With DFT (PBEsol), we obtain for CSi3 (C2, no. 5) a density of electronic states g(E) within roughly 0.2 eV on either side of the Fermi level of 0.255 states/eV per atom.
Calculations on In5AgTe3 (P-62m, no. 189) (on the lattice of Na5AgTe3) with r2SCAN meta-GGA yield a density of electronic states g(E) within roughly 0.2 eV on either side of the Fermi level of 0.341 states/eV per atom.
With WC, we obtain for cubic BaMoO3 (at 5 GPa) a density of electronic states g(E) within roughly 0.2 eV on either side of the Fermi level of 0.374 states/eV per atom.
Calculations on TaWN2 (P-3m1, no. 164) with DFT (PBE) yield a density of electronic states g(E) within roughly 0.2 eV on either side of the Fermi level of 0.416 states/eV per atom and an avg. Fermi velocity vF of 5.912 10⁵ m/s.
With vdW-DF-cx, we obtain for HfZr2Al2N5 (R-3m, no. 166) (on the lattice of HfZr2V2N5) a density of electronic states g(E) within roughly 0.2 eV on either side of the Fermi level of 0.242 states/eV per atom.
Calculations on CrFeHgZn (P4mm, no. 99) (at 2 GPa) with MS2 (remark: not the ground state) yield a density of electronic states g(E) within roughly 0.2 eV on either side of the Fermi level of 0.568 states/eV per atom, an avg. Fermi velocity vF of 3.314 10⁵ m/s, a spin polarisation near the Fermi level of -48.45 % and a largest atomic spin magnetic moment of 3.241 Bohr magnetons.
With rSCAN, we obtain for Co2MoVP4 (P-6m2, no. 187) (+1.5% uniaxial strain along [0001]) a density of electronic states g(E) within roughly 0.2 eV on either side of the Fermi level of 0.401 states/eV per atom.
Calculations on PdMoTe4 (P-3m1, no. 164) with DFT-LDA yield a density of electronic states g(E) within roughly 0.2 eV on either side of the Fermi level of 0.641 states/eV per atom.
Calculations on TiNbCu2 (Pmm2, no. 25) (at 2 GPa) with DFT (PBEsol) yield a density of electronic states g(E) within roughly 0.2 eV on either side of the Fermi level of 0.718 states/eV per atom and an avg. Fermi velocity vF of 3.813 10⁵ m/s.
With WC, we obtain for ordered Ta0.5Nb0.5Ru3 (P4/mmm, no. 123) a density of electronic states g(E) within roughly 0.2 eV on either side of the Fermi level of 1.127 states/eV per atom.
Calculations on TiSi (titanium monosilicide) (Cmmm, no. 65) (+3% biaxial strain in the (100) plane, other dimensions held) with DFT (PBEsol) yield a density of electronic states g(E) within roughly 0.2 eV on either side of the Fermi level of 0.592 states/eV per atom, a strain energy of 22.91 meV atom⁻¹ and a mean in-plane normal stress in the tension-positive convention of 8.303 GPa.
Calculations on Co2PdNi2 (R-3m, no. 166) (at 10 GPa) with DFT (PBE) yield a density of electronic states g(E) within roughly 0.2 eV on either side of the Fermi level of 1.167 states/eV per atom, a spin polarisation near the Fermi level of -72.07 % and a largest atomic spin magnetic moment of 1.725 Bohr magnetons.
With DFT (PBEsol), we obtain for WMoGeSi3 (Amm2) (+1% uniaxial strain along [100]) (remark: doubtful) a density of electronic states g(E) within roughly 0.2 eV on either side of the Fermi level of 0.110 states/eV per atom.
Calculations on Ti3Bi (P6_3/mmc, no. 194) (+2% biaxial strain in the (0001) plane) with AM05 yield a density of electronic states g(E) within roughly 0.2 eV on either side of the Fermi level of 1.607 states/eV per atom.
With DFT-LDA, we obtain for Fe2Co3Pt3 (P4mm, no. 99) (+0.5% uniaxial strain along [100]) a density of electronic states g(E) within roughly 0.2 eV on either side of the Fermi level of 0.894 states/eV per atom, a spin polarisation near the Fermi level of -27.64 % and a largest atomic spin magnetic moment of 2.925 Bohr magnetons.
With DFT (PBEsol), we obtain for TaIrCo2 (P4/mmm, no. 123) (at 5 GPa) a density of electronic states g(E) within roughly 0.2 eV on either side of the Fermi level of 0.794 states/eV per atom and an avg. Fermi velocity vF of 3.185 10⁵ m/s.
With DFT (PBE), we obtain for NdFeO3 (neodymium ferrite) (Pm-3m, no. 221) (at 5 GPa) (remark: not the ground state) a density of electronic states g(E) within roughly 0.2 eV on either side of the Fermi level of 2.326 states/eV per atom, a spin polarisation near the Fermi level of 43.82 % and a largest atomic spin magnetic moment of 3.049 Bohr magnetons. In experiments on NdFeO3 (orthorhombic perovskite, Pnma) at ambient pressure, the ordered moment is 4.57 μB (powder, for Fe, neutron diffraction).
Calculations on TiPdPt2Si3Ge (Pm) with SCAN yield a density of electronic states g(E) within roughly 0.2 eV on either side of the Fermi level of 0.452 states/eV per atom.
Calculations on rutile-type tantalum(IV) oxide (+2.25% shear strain between [001] and [100]) with DFT (PBEsol) yield a density of electronic states g(E) within roughly 0.2 eV on either side of the Fermi level of 0.396 states/eV per atom, a strain energy of 1.901 meV atom⁻¹ and a shearing stress of 2.292 GPa.
Calculations on Li3Al2Sb2 (C2/m, no. 12) with LAK yield a density of electronic states g(E) within roughly 0.2 eV on either side of the Fermi level of 0.230 states/eV per atom.
With DFT-LDA, we obtain for WNbAlC (P-3m1, no. 164) a density of electronic states g(E) within roughly 0.2 eV on either side of the Fermi level of 0.392 states/eV per atom.
With DFT (PBEsol), we obtain for CdIn (Pmmn, no. 59) a density of electronic states g(E) within roughly 0.2 eV on either side of the Fermi level of 0.429 states/eV per atom.
Calculations on CdI2-type iron diiodide with vdW-DF yield a density of electronic states g(E) within roughly 0.2 eV on either side of the Fermi level of 1.291 states/eV per atom, an avg. Fermi velocity vF of 0.836 10⁵ m/s, a spin polarisation near the Fermi level of -100 % and a largest atomic spin magnetic moment of 3.533 Bohr magnetons. Experimentally, it has an ordered moment of 3.7 μB (CdI2 type, for Fe).
With DFT (PBEsol), we obtain for Fe3NiB2 (Fmm2, no. 42) (-2% uniaxial strain along [001]) a density of electronic states g(E) within roughly 0.2 eV on either side of the Fermi level of 0.756 states/eV per atom, a spin polarisation near the Fermi level of -21.43 %, a largest atomic spin magnetic moment of 1.988 Bohr magnetons, a strain energy of 3.723 meV atom⁻¹ and a σ (uniaxial, tension positive) of -6.811 GPa.
With SCAN, we obtain for VWC2 (Pmm2, no. 25) (-4.5% biaxial strain in the (001) plane, other dimensions held) a density of electronic states g(E) within roughly 0.2 eV on either side of the Fermi level of 0.592 states/eV per atom and an avg. Fermi velocity vF of 3.466 10⁵ m/s.
With DFT-LDA, we obtain for Ag6InSn (P4/mmm, no. 123) (+1% biaxial strain in the (001) plane) a density of electronic states g(E) within roughly 0.2 eV on either side of the Fermi level of 0.304 states/eV per atom, a strain energy of 0.716 meV atom⁻¹ and a mean in-plane normal stress in the tension-positive convention of 0.595 GPa.
Calculations on Au3In (P-3m1) with DFT-LDA yield a density of electronic states g(E) within roughly 0.2 eV on either side of the Fermi level of 0.348 states/eV per atom.
With DFT (PBEsol), we obtain for TmAs (thulium monoarsenide) (Fm-3m, no. 225) (on the lattice of TmSb) (remark: doubtful: the cells may be in different spin or electronic states, so their differences needn't come from the stated change) a density of electronic states g(E) within roughly 0.2 eV on either side of the Fermi level of 6.461 states/eV per atom, an avg. Fermi velocity vF of 0.580 10⁵ m/s, a spin polarisation near the Fermi level of -91.79 % and a largest atomic spin magnetic moment of 1.452 Bohr magnetons.
Calculations on half-Heusler MgNiBi (at 1 GPa) with DFT (PBE) yield a density of electronic states g(E) within roughly 0.2 eV on either side of the Fermi level of 0.491 states/eV per atom and an avg. Fermi velocity vF of 6.578 10⁵ m/s.
Calculations on Mn2GaAl2Ge (P4mm, no. 99) (+1.6% biaxial strain in the (001) plane) with DFT (PBEsol) yield a density of electronic states g(E) within roughly 0.2 eV on either side of the Fermi level of 0.362 states/eV per atom, a spin polarisation near the Fermi level of -12.98 % and a largest atomic spin magnetic moment of 2.037 Bohr magnetons.
With DFT-LDA, we obtain for CdI2-type platinum(IV) selenide a density of electronic states g(E) within roughly 0.2 eV on either side of the Fermi level of 0.257 states/eV per atom, a Voigt–Reuss–Hill shear modulus of 40.41 GPa, a Hill Young's modulus EH of 103.5 GPa, an elastic stiffness c11 of 190.9 GPa, an elastic stiffness c12 of 72.41 GPa and an elastic stiffness c13 of 53.48 GPa.
Calculations on TiSi2 (Fm-3m) with DFT (PBE) yield a density of electronic states g(E) within roughly 0.2 eV on either side of the Fermi level of 1.056 states/eV per atom and an avg. Fermi velocity vF of 3.544 10⁵ m/s.